Simulation summary

Within r2SCAN, Zr2NiGe2 (space group C2/m) is found to have a formation energy of -0.85 eV per atom.

Within evGW0, Sr₂ZnS₃ (space group Pnma) is found to have a theoretical band gap of 4.29 eV.

the Zr₄GaC₂(130) surface (space group Cmcm) was studied in PBEsol, where its work function equals 3.81 eV.

Within r2SCAN+rVV10, TiMoTc (space group Cmcm) is found to have a magnetic moment of 0.00 μB per atom.